DFT results

CdGe6Te7 (R3m) by r²SCAN+rVV10 => formation energy -0.08 eV per atom
Mg2Al2C2S (R-3m) by HSE06+D3 => formation energy -0.60 eV per atom